Calculated properties

Crystal  Symmetry  Functional  Result
gamma-Y2Si2O7  P21/c  DFT (r2SCAN)  net magnetic moment μ 0.00 μB per atom
GeSiAs₂  Pm  DFT (r2SCAN)  ρ_calc 2.37 g/cm3; formation energy ΔEcp relative to the most competing phases 32 meV atom⁻¹; cohesion energy 3.62 eV per atom